First-principles data

Crystal & Space group & Case & Theory & Remark & Result \\
\hline
anatase TiO2:Y,Cl (1 Y replacing Ti, 1 Cl replacing O, 16-formula-unit cell) & - & lowest arrangement found, stress-free, space group Pm, the ideal anatase cell's axes a ≤ b & r2SCAN+rVV10 & not checked against measurements; includes local shifts around the defects & average polar shift of Ti in the a direction 0.035 Å; b component of the average Ti polar displacement 0.000 Å; average c-axis polar displacement of titanium atoms 0.003 Å \\
HfO2 & Pca21 & Cr on Hf's site & DD-RSH-CAM & this charge state isn't settled & nearest-neighbor Cr-O distance (charge state -2) 2.04 Å; chromium displacement from the lattice site in the -2 charge state 0.18 Å; nearest-neighbor Cr-O distance (charge state -4) 2.03 Å; chromium displacement from the lattice site in the -4 charge state 0.77 Å \\
an O vacancy near the interface of orthorhombic Hf0.5Zr0.5O2(100) on amorphous SiO2 & - & 0.7 Å into the orthorhombic Hf0.5Zr0.5O2 from interface 1, total charge 0, reaction: the O vacancy + H2 → 2 H on its cations & r2SCAN+rVV10 & one path at one site in one model; the H2 is bound to the site; not checked against measurements & formation energy of the final state from the neutral site and gas-phase H2 -1.47 eV \\
Si-H bond oxidation by H2O2 in aqueous solution (Si cluster model SiH2(SiH3)-H) & - & 3 further explicit waters, etchant at 1 mol/L, one-step oxidation & PBE0-D3(BJ)/SMD//B3LYP-D4 & this method missed its lab check & reactant-complex free energy at 25 °C, referenced to the free reactants 29.0 kJ/mol; Gibbs energy at 25 °C of the activated complex (forming Si···O and H···O, breaking Si···H and O···O) minus that of the isolated reactants 132.1 kJ/mol; product-complex free energy at 25 °C, referenced to the free reactants -389.3 kJ/mol \\
rutile (TiO2)_8 cell with Be occupying 1 of the Ti sites and 1 of the interstitial sites & - & lowest arrangement found, stress-free, space group P1 & r2SCAN+rVV10 & not checked against measurements; the rutile cell is partly reconstructed & calculated energy band gap 2.62 eV \\
N in place of one Si atom 2.7 Å below the Si-terminated hexagonal MoSi2(10-11) surface & - & N relaxes off the site & rev-vdW-DF2 & - & h_N above the clean-surface top atomic plane -0.68 Å; distance of N from the ideal lattice position 2.23 Å; r(N–nearest Si) 1.80 Å; r(N–nearest Mo) 2.25 Å; Bader net atomic charge Q(N) -2.01 e; maximum displacement of the host atoms 0.99 Å \\
gaseous SiHMe⁺ & - & doublet, cation of: hydrido(methyl)silicon & ωB97X-D3(BJ) & - & stockholder (Hirshfeld) charge on Si 0.80 e; Hirshfeld charge q of the H atom bonded only to the central Si 0.02 e; Hirshfeld charge of the methyl ligand 0.17 e; Hirshfeld atomic spin population of silicon 0.77; Hirshfeld N_α − N_β for the terminal H on the central Si 0.10; methyl Hirshfeld spin population 0.14 \\
4H-CSi & - & complex of a B-for-Si substitution and an interstitial H atom, 4H polytype, charge 0, C3v symmetry, atom: the defect's H, with 1 C as neighbours & r2SCAN & - & ω_E (stiffest axis, all other atoms clamped) 2975 1/cm; Einstein-oscillator wavenumber ν̃_E for one atom vibrating along its second-stiffest axis in an otherwise rigid lattice 620 1/cm; ν̃_E (softest axis, all other atoms fixed) 616 1/cm \\
gas-phase dissociation InMe2(OAc)⁻ (rearranged) → InMe(OAc)⁻ + CH3 & - & - & ωB97M-V//ωB97X-D3(BJ) & not checked against measurements & dissociation energy at 0 K 1.24 eV \\
Ir & Fm-3m & freestanding nanowire (growth direction [100], diameter 0.65 nm), 9 atoms per repeat & r2SCAN & magnetic here, unlike the bulk, perhaps spuriously; functionals differ widely on its moments; its moments gain little, and may vanish with more k-points; a lower magnetic state may have been missed & N(E_F) 0.815 states/(eV atom) \\
an isolated pair of neutral Co and Ge atoms & - & lowest electronic state found, spin-unrestricted & scalar-relativistic Hartree-Fock & unlike r2SCAN's & net number of unpaired electrons at 0.25 Å 3; net number of unpaired electrons at 1.1 Å 5; net number of unpaired electrons at 1.2 Å 5; net number of unpaired electrons at 1.3 Å 5; net number of unpaired electrons at 1.4 Å 5 \\
the gas-phase dissociative ionization e⁻ + VEtCl3 → VEtCl2⁺ + Cl + 2 e⁻ & - & - & ωB97M-V//ωB97X-D3(BJ) & not checked against measurements & minimum energy thermochemically required for the reaction at 0 K 11.52 eV \\